First-principles data

When NiCu2Ag (P2/m) is calculated with DFT-LDA (remark: doubtful: it includes the strain energy of another functional's geometry), the energy of mixing from NiCu3 and NiAg3 in the R-3m structure is 101.7 meV/atom.